Calculated properties

We ran DD-r²SCANH on LiSnN (P63mc) (on the lattice of LiGeN) and found that its calculated lowest direct bandgap is 1.753 eV.

We ran DFT (PBEsol) on tetragonal Hf3SiO8 (#121) and found that its calculated lowest direct bandgap is 4.784 eV.

We ran hybrid DFT (HSE06) on rhombohedral ZnPb2MgTe4 (#160) (constrained to the MgHg2ZnTe4 lattice) and found that its calculated lowest direct bandgap is 1.434 eV.

We ran r²SCAN-L on orthorhombic Al3InP3Sb (#25) (biaxially strained by -3% in the (001) plane) and found that its calculated lowest direct bandgap is 1.163 eV.